Computed values

crystal	space group	case	functional	remark	result
wurtzite GaN doped with 8.33% In on the cation sites	-	(0001) epitaxial film, +1% biaxial strain, alloy modeled by one Ga₄₄In₄N₄₈ SQS	r2SCAN+rVV10	not checked against measurements	piezoelectric coupling coefficient k_t^2 2.6 %
the sublimation 1/2 Al2(C7H10F6NO2)2(Me)4(s) → AlC9F6H16NO2(g) (C7H10F6NO2 has SMILES COCCNCC([O-])(C(F)(F)F)C(F)(F)F)	-	molecular crystal, space group P21/c, 2 formula units per primitive cell, hypothetical packing copied from the In analogue	r2SCAN+rVV10//rev-vdW-DF2	the same calculation in rev-vdW-DF2 missed its lab check on differences between like compounds	electronic sublimation energy (no vibrational corrections) 123.2 kJ mol⁻¹; subl. enthalpy (298 K) 116.3 kJ mol⁻¹
orthorhombic Hf₀.₅Zr₀.₅O₂ MIM capacitor with (001)-oriented W electrodes and one O replaced by C	-	interface 1, first electrode layer from the oxide, 2 hafnium and 1 tungsten neighbours, N = 7.5×10¹³ cm⁻²	r²SCAN	one site in one model; the defect moves or rebonds away from this site; the oxide holds a little charge at the Fermi level; only its sign was checked against measurements	shift of the metal/oxide barrier for electrons (positive toward higher effective work function) 0.01 eV
H₂ interstitial in amorphous InGaZnO₄ with a low mass density of 5.53 g cm⁻³	-	averaged over sites lining the voids	HISS + transition-state theory with r2SCAN prefactors	a learned potential made the glass; not checked against measurements	log10 of the hop frequency (s⁻¹) of H₂ over its lowest migration barrier at 100 °C, q = 0 3.3; log10 of the hop frequency (s⁻¹) of H₂ over its lowest migration barrier at 250 °C, q = 0 5.8; log10 of the hop frequency (s⁻¹) of H₂ over its lowest migration barrier at 400 °C, q = 0 7.1
rhombohedral LaAlO₃	-	interstitial Na	DD-RSH-CAM	this charge state isn't settled	d_min(Na–O), q = +1 2.02 Å; d_min(Na–O), q = 0 2.03 Å
indium gallium oxide (amorphous, 3 In per 1 Ga)	-	In atom (bonded to 6 O at 2.14 to 2.27 Å), quenched, defect-free, sample ID 3	r²SCAN	such values missed their lab check, which had only other elements; a learned potential made the glass	C_Q (e²qQ/h) of ¹¹⁵In -137 MHz; asymmetry parameter of the nuclear quadrupole interaction 0.39
clean TiN(100) surface	-	O atom (bonded to C, and to Ti of the surface) of intact adsorbed benzaldehyde, surface coverage 0.86 nm⁻²	r2SCAN ΔSCF on r2SCAN+rVV10 geometries	not checked against measurements	core-level O 1s binding-energy shift (relative to O bonded to C in gaseous benzaldehyde, after adding the adsorbate-free surface's work function) -3.63 eV; initial-state part of the O 1s shift (relative to O bonded to C in gaseous benzaldehyde, after adding the adsorbate-free surface's work function) -0.94 eV; final-state (screening) part of the O 1s shift (relative to O bonded to C in gaseous benzaldehyde, after adding the adsorbate-free surface's work function) -2.69 eV
gaseous tetrakis(ethylmethylamido)zirconium (Zr(NEtMe)4)	-	Zr atom (bonded to 4 N), in the isolated-molecule limit	PBEsol ΔSCF on r2SCAN+rVV10 geometries	its lab check passed, but lacked some of these elements; its calibration, in a metal, may not carry over; less sure for a transition metal in a compound	E_B(Zr 3d5/2) (E_vac = 0, calibrated to one experimental line) 184.87 eV
D019 MoIr₃	-	geometry optimized at the r²SCAN level	HSE	-	Sharvin conductance per unit area through the (0001) plane 0.746 ×10¹⁵ S/m²; Sharvin conductance per unit area through the (101̄0) plane 0.734 ×10¹⁵ S/m²; Sharvin conductance per unit area through the (112̄0) plane 0.729 ×10¹⁵ S/m²; Sharvin conductance per unit area through the (101̄1) plane 0.824 ×10¹⁵ S/m²
a-InGaZnO (In:Ga:Zn = 5:1:6)	-	O atom (bonded to 3 In and 1 Zn at 2.00 to 2.26 Å), quenched, defect-free, sample ID 4	LAK on r2SCAN geometries	such values missed their lab check; a learned potential made the glass	C_Q(¹⁷O) -1.46 MHz
diamond-cubic Ge	Fd-3m	Co on Ge's site, with the pure elements as reservoirs	rev-vdW-DF2 with HSE06 band edges	an unsure finite-size correction; not checked against measurements	defect formation energy at mid-gap 1.12 eV; most stable charge state with the Fermi level at midgap 0.00 e
tetragonal P42/nmc Hf₀.₅Zr₀.₅O₂ with Al substituting 6.25% of the cation sites and charge-compensating vacancies on 1.56% of the O sites	-	lattice-matched to the polar phase's (111) plane under -1% biaxial strain, own minimum-energy orientation, cation disorder from a single Hf₁₅Zr₁₅Al₂O₆₃ SQS	r2SCAN+rVV10	not checked against measurements; the tetragonal cell is distorted, and is tetragonal only on average	average high-frequency dielectric constant ε_∞ 4.79
the gas-phase reaction SiMe3(CF3) → SiMe3 + CF3	-	-	ωB97M(2)//PBE0-D3(BJ)	-	BDE at 298 K 396.2 kJ mol⁻¹
α-Si3N4	P31c	La on Si's site, on the 6c site with 4 N neighbours at a mean 1.74 Å	DD-RSH-CAM	the carriers may be the host's own; this method missed its lab check on levels	emission bandwidth at 300 K for electron capture by a center of charge 0 0.76 eV
the aqueous cleavage of the Si-O bond of Si(CH3)2(OH)-OSi(OH)3 (a cluster model of a low-k organosilicate) by water (helped by H3PO4)	-	3 further explicit waters, etchant at 1 mol/L, associative path	r2SCAN-D4/SMD//B3LYP-D4	this method missed its lab check	Gibbs free energy of the reactant complex relative to the separated reactants at 25 °C 4.2 kJ mol⁻¹; relative Gibbs energy of the intermediate adduct (25 °C, separated reactants taken as zero) 94.9 kJ mol⁻¹; relative free energy of the product complex (PC) at 25 °C, with the sum of the isolated reactants set to zero 14.6 kJ mol⁻¹
gallium zinc oxide (amorphous, 2 Ga per 1 Zn)	-	O atom (bonded to 3 Ga and 1 Zn; 3.21 Å from the defect) at an O vacancy (charge 0; the missing O was bonded to 2 Ga and 2 Zn; nearest metals Ga at 1.4 Å, Ga at 1.6 Å, Zn at 2.1 Å, Zn at 2.6 Å and Ga at 3.4 Å)	LAK on r2SCAN geometries	such values missed their lab check; a learned potential made the glass	C_Q(¹⁷O) -3.26 MHz
gas-phase reaction Zr(MeCp)(OH)3 → Zr(MeCp)(OH)2 + OH	-	-	a collision-limit estimate on CCSD(T)//PBE0-D3(BJ)	not checked against measurements	common logarithm of an upper bound on the high-pressure-limit rate constant in s⁻¹ at 200 °C -36.0; common logarithm of an upper bound on the high-pressure-limit rate constant in s⁻¹ at 300 °C -26.6; common logarithm of an upper bound on the high-pressure-limit rate constant in s⁻¹ at 400 °C -20.1
V_OH defect (one H inside an O vacancy) in a-In-Ga-Zn-O with In:Ga:Zn = 3:1:2	-	Fermi energy set to the CBM, with respect to ½O₂ and ½H₂	HSE	a learned potential made the glass; not checked against measurements	site-to-site standard deviation of the formation energy in charge state +1 0.26 eV
C-type Y₂O₃	-	Cl–vacancy pair moving on the O sublattice, path: the lowest for long-range travel, charge +3	HSE	not checked against measurements	E_m 1.79 eV
hydrogen-passivated Si(100)-2×1 surface with one hydrogen atom on each dimer atom	-	etch step (*Si)2(*SiH)SnH + HCl(g) → (*Si)2SnHCl + *SiH2 (HCl breaking the Sn-Si dimer bond; Sn in place of the reacting Si atom), 1.18 nm² surface cell	transition-state theory on r2SCAN+rVV10	this method missed its lab check on barriers	log10 of the elementary-step rate per free surface site in s⁻¹ from the gas at p = 1 Torr and T = 25 °C -13.4; log10 of the elementary-step rate per free surface site in s⁻¹ from the gas at p = 1 Torr and T = 250 °C -6.2; log10 of the elementary-step rate per free surface site in s⁻¹ from the gas at p = 1 Torr and T = 600 °C -2.3; log10 of the elementary-step rate constant in s⁻¹ from the adsorbed state at T = 25 °C -6.9
orthorhombic CoSb₂	-	crystal structure from r2SCAN, cell edges c, a, b in order of increasing length	GGA-PBEsol	-	Sharvin conductance per unit area through the (001) plane 0.444 ×10¹⁵ S/m²; Sharvin conductance per unit area through the (100) plane 0.209 ×10¹⁵ S/m²; Sharvin conductance per unit area through the (010) plane 0.215 ×10¹⁵ S/m²; Sharvin conductance per unit area through the (110) plane 0.211 ×10¹⁵ S/m²; Sharvin conductance per unit area through the (101) plane 0.399 ×10¹⁵ S/m²; Sharvin conductance per unit area through the (011) plane 0.400 ×10¹⁵ S/m²
rearranged form of fluorinated β-Ga2O3(010), with terminal F and bridging F, after replacing 2.9 O per nm² by 2 F each	-	removal of one surface atom as GaF3(g), 1.37 nm² surface cell	RPBE//r2SCAN+rVV10	not checked against measurements; a rebuilt layer, which a real surface needn't reach; an upper bound	ΔE_removal at the most favorable site found, with any ligands drawn from the surface 1.62 eV
initially clean Ni(111) after adsorption of 19.2 S atoms per nm²	-	reaction 1/2 S2(g) → S(surface), 0.62 nm² surface cell	r2SCAN+rVV10	this method missed its lab check; a rebuilt layer, which a real surface needn't reach; its electronic state is in doubt	ΔE_r averaged over coverage from 0 to this value -1.90 eV; mean energy of reaction for raising the coverage from 14.4 per nm² to this value -1.60 eV
a-InGaZnO (In:Ga:Zn = 10:1:1)	-	O atom (bonded to 4 In; 2.99 Å from the defect) (the higher in coupling of 2 such) at interstitial H (charge -1; as H on metal; nearest metals In at 1.8 Å, In at 2.1 Å, Ga at 2.9 Å, In at 3.6 Å and In at 3.7 Å)	HSE06 on r2SCAN geometries	such values missed their lab check; a learned potential made the glass; usually not the lowest form at this charge	C_Q(¹⁷O) 1.83 MHz